low-density amorphous InGaZnO4 (5.53 g/cm³), Zn atom (bonded to 4 O; 3.29 Å from the defect) at an O vacancy holding two H (charge +2; as one H on metal and a hydroxyl; the missing O was bonded to 1 In, 1 Ga and 1 Zn; nearest metals Zn at 1.9 Å, In at 2.1 Å, Ga at 2.7 Å, Zn at 3.4 Å and Zn at 3.4 Å) / HSE06 on r2SCAN geometries (remark: such values missed their lab check; a learned potential made the glass) / ⁶⁷Zn quadrupole coupling constant (C_Q) 29.0 MHz